Calculated properties

Q: What does a relaxation time of 10 fs in r2SCAN with spin-orbit coupling give for cubic Li3 Na1 Se4 Ti1 (space group P-43m) (temperature: 600, doping: 21)?
A: The peak thermoelectric power factor (PF) for electrons at 600 K with a constant relaxation time of 10 fs is 27.2 μW/(cm K²) and the maximum p-type power factor at 600 K (τ = 10 fs) is 32.1 μW/(cm K²).

Task: estimate the a relaxation time of 10 fs in r2SCAN with spin-orbit coupling result for Cu2ZnSnS4 (space group I-42m) (temperature: 600, doping: 20).
Answer: peak thermoelectric power factor (PF) for electrons at 600 K with a constant relaxation time of 10 fs 4.4 μW/(cm K²) and maximum p-type power factor at 600 K (τ = 10 fs) 43.6 μW/(cm K²)

Task: estimate the a relaxation time of 10 fs in r2SCAN with spin-orbit coupling result for tetragonal Be1 Li1 P1 (space group P4/nmm) (temperature: 600, doping: 20).
Answer: peak thermoelectric power factor (PF) for electrons at 600 K with a constant relaxation time of 10 fs 19.6 μW/(cm K²) and maximum p-type power factor at 600 K (τ = 10 fs) 24.2 μW/(cm K²)

Task: estimate the Boltzmann transport at a constant relaxation time (r2SCAN's bands fitted to HSE06's, with spin-orbit coupling) result for Tl2Pd3S4 (space group Fmmm).
Answer: peak thermoelectric power factor (PF) for electrons at 600 K with a constant relaxation time of 10 fs 44.0 μW/(cm K²), peak thermoelectric power factor (PF) for electrons along the most favorable axis at 600 K with a constant relaxation time of 10 fs 67.7 μW/(cm K²), maximum p-type power factor at 600 K (τ = 10 fs) 15.7 μW/(cm K²), best-axis power factor S²σ at optimal hole doping at 600 K for a relaxation time of 10 fs 20.3 μW/(cm K²), electron transport effective mass at 600 K and a carrier density of 10²¹ cm⁻³ 0.44 mₑ and n-type Seebeck coefficient S (CRTA, n = 10²¹ cm⁻³, T = 600 K) -77 μV K⁻¹

Task: estimate the a relaxation time of 10 fs in r2SCAN with spin-orbit coupling result for kesterite CZTSe.
Answer: peak thermoelectric power factor (PF) for electrons at 600 K with a constant relaxation time of 10 fs 11.9 μW/(cm K²) and maximum p-type power factor at 600 K (τ = 10 fs) 41.6 μW/(cm K²)

Q: What does a relaxation time of 10 fs in r2SCAN with spin-orbit coupling give for vacancy-ordered double perovskite rubidium hexachloropalladate (space group Fm-3m)?
A: The peak thermoelectric power factor (PF) for electrons at 600 K with a constant relaxation time of 10 fs is 23.2 μW/(cm K²) and the maximum p-type power factor at 600 K (τ = 10 fs) is 42.8 μW/(cm K²).

Task: estimate the a relaxation time of 10 fs in r2SCAN result for orthorhombic Au1 Bi1 Cs2 (space group Cmcm) (temperature: 600, doping: 19).
Answer: peak thermoelectric power factor (PF) for electrons at 600 K with a constant relaxation time of 10 fs 35.6 μW/(cm K²) and maximum p-type power factor at 600 K (τ = 10 fs) 16.0 μW/(cm K²)